[PBE+rVV10L] HfSeS [P-3m1, no. 164], I incorporated on the Se sublattice (ISe) (site 1 of 2), 1 in 16 (remark: doubtful): net spin magnetic moment per cell = 0.217 μ_B, largest single-site spin moment (m_max) = 0.032 μ_B
[DFT-r2SCAN] Hf3N2O3 [Cmcm, no. 63], Nb incorporated on the Hf sublattice (NbHf) (next to 2 N and 4 O), 1 in 12: net spin magnetic moment per cell = 1 μ_B, largest single-site spin moment (m_max) = 0.443 μ_B
[DFT-r2SCAN] FeNiSb [R3m, no. 160], Au incorporated on the Ni sublattice (AuNi), 1 in 8 (remark: doubtful): net spin magnetic moment per cell = 0.084 μ_B, largest single-site spin moment (m_max) = 3.308 μ_B
[r2SCAN+D4] B1 MgO, P incorporated on the O sublattice (PO), 1 in 16: net spin magnetic moment per cell = 1 μ_B, largest single-site spin moment (m_max) = 0.330 μ_B
[DFT-PBE] ZnCdMgO3 [P3m1, no. 156], Fe incorporated on the Zn sublattice (FeZn), 1 in 4 (remark: doubtful: the moment doesn't fit the electron count, so bands are partly filled on this k-mesh): net spin magnetic moment per cell = 4.346 μ_B, largest single-site spin moment (m_max) = 3.703 μ_B
[optB88-vdW] KCsHI [P4mm, no. 99], Se incorporated on the I sublattice (SeI), 1 in 8: net spin magnetic moment per cell = 1 μ_B, largest single-site spin moment (m_max) = 0.304 μ_B
[DFT-PBE] Y2GaInN4 [P-42m, no. 111], Cd incorporated on the In sublattice (CdIn), 1 in 4 (remark: doubtful): net spin magnetic moment per cell = 0.155 μ_B, largest single-site spin moment (m_max) = 0.010 μ_B
[DFT-PBEsol] Pt7Au [Fm-3m], Ni substituting for Pt (next to 12 Pt), 1 in 28 (remark: doubtful): net spin magnetic moment per cell = 1.758 μ_B, largest single-site spin moment (m_max) = 0.643 μ_B
[DFT (LDA)] SiGe [P-6m2, no. 187], N incorporated on the Ge sublattice (NGe), under +0.8% of biaxial strain in the (0001) plane, 1 in 18 (remark: doubtful): net spin magnetic moment per cell = 0.367 μ_B, largest single-site spin moment (m_max) = 0.176 μ_B
[DFT-PBEsol] wurtzite AlN [P63mc], neutral N interstitial, 36-atom cell: net spin magnetic moment per cell = 1 μ_B, largest single-site spin moment (m_max) = 0.381 μ_B
[DFT-PBE] Sn3Mg2O8 [P63mc, no. 186], Au incorporated on the Mg sublattice (AuMg) (4-fold site), 1 in 4: net spin magnetic moment per cell = 0.998 μ_B, largest single-site spin moment (m_max) = 0.461 μ_B
[PW91] GaInN2 [Cm, no. 8], C incorporated on the N sublattice (CN) (site 6 of 6), 1 in 18: net spin magnetic moment per cell = 0.926 μ_B, largest single-site spin moment (m_max) = 0.228 μ_B
[DFT (LDA)] GeSSe, neutral S vacancy (VS) in a sheet, 36-atom cell: net spin magnetic moment per cell = 0.000 μ_B, largest single-site spin moment (m_max) = 0.000 μ_B
[DFT-PBEsol] inverse spinel MgGa2O4 [Imma], neutral Ga vacancy (4-fold site), 28-atom cell: net spin magnetic moment per cell = 2.999 μ_B, largest single-site spin moment (m_max) = 0.528 μ_B
[DFT-PBE] Al3BSb2As2 [Pmm2, no. 25], Ge incorporated on the B sublattice (GeB), 1 in 4 (remark: doubtful): net spin magnetic moment per cell = 0.260 μ_B, largest single-site spin moment (m_max) = 0.040 μ_B
[DFT-r2SCAN] TiSrO3 [Pm, no. 6], Bi incorporated on the Ti sublattice (BiTi), 1 in 6: net spin magnetic moment per cell = 1 μ_B, largest single-site spin moment (m_max) = 0.131 μ_B
[DFT (LDA)] K2ClBr [R-3m], Se substituting for Cl, 14.3% Se: net spin magnetic moment per cell = 0.998 μ_B, largest single-site spin moment (m_max) = 0.474 μ_B
[PBE+D3] LaBi2CuSe5 [P3m1, no. 156], Sb incorporated on the Se sublattice (SbSe) (site 5 of 5), 1 in 20 (remark: doubtful): net spin magnetic moment per cell = 0.000 μ_B, largest single-site spin moment (m_max) = 0.000 μ_B
[LAK] MnCr2O4 [I41/amd, no. 141], Bi incorporated on the Mn sublattice (BiMn), 1 in 4: net spin magnetic moment per cell = 10 μ_B, largest single-site spin moment (m_max) = 4.373 μ_B
[DFT (LDA)] Sn3N4 [P31c], Bi substituting for Sn (site 1 of 2), 1 in 12 (remark: doubtful): net spin magnetic moment per cell = 0.379 μ_B, largest single-site spin moment (m_max) = 0.095 μ_B
[vdW-DF-C09] Sn3HfS2Se6 [P3m1, no. 156], I incorporated on the Se sublattice (ISe) (site 3 of 6), 1 in 18 (remark: doubtful): net spin magnetic moment per cell = 0.462 μ_B, largest single-site spin moment (m_max) = 0.095 μ_B
[DFT (LDA)] Ge3SiO8 [P2/m], neutral Ge vacancy (site 2 of 2), 48-atom cell (remark: doubtful: the moment doesn't fit the electron count, so bands are partly filled on this k-mesh): net spin magnetic moment per cell = 2.8 μ_B, largest single-site spin moment (m_max) = 0.340 μ_B
[DFT-PBE] α-Si3N4, Sb incorporated on the Si sublattice (SbSi) (site 2 of 2), 1 in 12: net spin magnetic moment per cell = 0.999 μ_B, largest single-site spin moment (m_max) = 0.217 μ_B
[DFT-PBE] NaNO3 [R32, no. 155], Si incorporated on the N sublattice (SiN), 1 in 9: net spin magnetic moment per cell = 0.956 μ_B, largest single-site spin moment (m_max) = 0.133 μ_B
[DFT-PBE] InGa3As4 [R3m], Fe substituting for Ga (site 2 of 3), 1 in 12 (remark: doubtful: the moment doesn't fit the electron count, so bands are partly filled on this k-mesh): net spin magnetic moment per cell = 3.63 μ_B, largest single-site spin moment (m_max) = 2.961 μ_B
[DFT-r2SCAN] TiPN3 [Amm2, no. 38], neutral P vacancy (VP), 30-atom cell: net spin magnetic moment per cell = 1 μ_B, largest single-site spin moment (m_max) = 0.254 μ_B
[r2SCAN+D3(BJ)-ATM] Pd2KO3 [R-3m, no. 166], Sr incorporated on the K sublattice (SrK), 1 in 8: net spin magnetic moment per cell = 1 μ_B, largest single-site spin moment (m_max) = 0.194 μ_B
[PBE+D3] C, P substituting for C in a sheet, 12.5% P (remark: doubtful: the moment doesn't fit the electron count, so bands are partly filled on this k-mesh): net spin magnetic moment per cell = 0.755 μ_B, largest single-site spin moment (m_max) = 0.182 μ_B
[DFT-PBE] ScLiS2 [P3m1, no. 156], Cl incorporated on the S sublattice (ClS) (site 6 of 6), 1 in 18 (remark: doubtful: the moment doesn't fit the electron count, so bands are partly filled on this k-mesh): net spin magnetic moment per cell = 0.759 μ_B, largest single-site spin moment (m_max) = 0.124 μ_B
[PBE+D3(BJ)] Mo2S3Se [P3m1], neutral S-on-Mo antisite (next to 6 S), 24-atom cell (remark: doubtful: the moment doesn't fit the electron count, so bands are partly filled on this k-mesh): net spin magnetic moment per cell = 0.796 μ_B, largest single-site spin moment (m_max) = 0.133 μ_B
[DFT-PBEsol] CdZnO2 [P3m1], N substituting for O (next to 4 Zn), 1 in 16 (remark: doubtful: the moment doesn't fit the electron count, so bands are partly filled on this k-mesh): net spin magnetic moment per cell = 0.810 μ_B, largest single-site spin moment (m_max) = 0.243 μ_B
[DFT-PBE] Zn5MgO6 [Cm, no. 8], Fe incorporated on the Zn sublattice (FeZn) (site 3 of 5), 20% Fe (remark: doubtful: the moment doesn't fit the electron count, so bands are partly filled on this k-mesh): net spin magnetic moment per cell = 4.178 μ_B, largest single-site spin moment (m_max) = 3.267 μ_B